DFT results

substitutional N at the O site in amorphous InGaZnO4 quenched at 3 K/ps, O site with Zn–O = 1.99 Å and In–O = 2.03, 2.05 Å before defect formation by HSE06 (relaxed in HSE06) (remark: a learned potential made the glass; not checked against measurements, and a related check on crystals missed; the RPA puts such levels lower in energy; one site in one model) => Ec − ε(+1/-1) 1.01 eV